Calculated properties

alpha-quartz SiO2 (P3221), Ga on Si's site next to Zr on Si's site by DFT (r2SCAN) -> acceptor level (0/−) above Ev 0.96 eV
La2YRhO6 (P2_1/c, no. 14), fluorine substituting for oxygen, 4e Wyckoff site, (x, y, z) = (0.15, 0.04, 0.26) by hybrid DFT (HSE06) -> donor level (+/0) above Ev 2.02 eV, donor level (+/0) below Ec 1.61 eV, acceptor level (0/−) above Ev 3.09 eV, acceptor level (0/−) below Ec 0.54 eV
Zr3TiO8 (I-42m), Mn on Zr's site, site 4d at 0 0.5 0.25 by r²SCAN with HSE06 band edges -> triple donor level (3+/2+) above Ev 0.61 eV, triple donor level (3+/2+) below Ec 4.52 eV, double donor level (2+/+) above Ev 0.89 eV, double donor level (2+/+) below Ec 4.24 eV, donor level (+/0) above Ev 1.44 eV, donor level (+/0) below Ec 3.69 eV
ordered AgGaSe0.5S1.5 (C2, no. 5), fluorine substituting for selenium by hybrid DFT (HSE06) -> transition level (+/−) above Ev 1.71 eV, transition level (+/−) below Ec 0.32 eV
boron nitride (F-43m, no. 216), complex formed by beryllium substituting for boron and carbon substituting for boron by DFT (r2SCAN) -> transition level (0/2−) above Ev 5.03 eV
trimagnesium dinitride (Ia-3, no. 206), copper substituting for magnesium by r²SCAN with HSE06 band edges (remark: further charges may be stable) -> acceptor level (0/−) above Ev 1.63 eV, acceptor level (0/−) below Ec 1.12 eV
iridium diphosphide (P2_1/c, no. 14), selenium substituting for phosphorus, 4e Wyckoff site, (x, y, z) = (0.34, 0.62, 0.13) by hybrid DFT (HSE06) (remark: further charges may be stable) -> donor level (+/0) above Ev 1.14 eV, donor level (+/0) below Ec 0.03 eV
zirconium(IV) silicate (I4_1/amd, no. 141), complex formed by an interstitial hydrogen atom and an interstitial hydrogen atom by hybrid DFT (HSE06) -> transition level (2+/0) above Ev 3.86 eV, transition level (2+/0) below Ec 2.60 eV, transition level (0/2−) above Ev 5.59 eV, transition level (0/2−) below Ec 0.86 eV
Ca2NF (Fd-3m), N vacancy by DD-RSH-CAM -> triple donor level (3+/2+) above Ev 0.58 eV, triple donor level (3+/2+) below Ec 3.28 eV
AgCuHgSiSe4 (I-4, no. 82), fluorine substituting for selenium by DD-RSH-CAM -> donor level (+/0) above Ev 1.12 eV, donor level (+/0) below Ec 0.00 eV
Ge(TeO3)2 (P2_1/c, no. 14), chromium substituting for tellurium by hybrid DFT (HSE06) -> double donor level (2+/+) above Ev 0.73 eV, double donor level (2+/+) below Ec 4.65 eV, donor level (+/0) above Ev 1.90 eV, donor level (+/0) below Ec 3.48 eV, acceptor level (0/−) above Ev 2.37 eV, acceptor level (0/−) below Ec 3.01 eV
SrBe2N2 (I4/mcm, no. 140), oxygen substituting for nitrogen by hybrid DFT (HSE06) -> donor level (+/0) above Ev 3.02 eV, donor level (+/0) below Ec 0.04 eV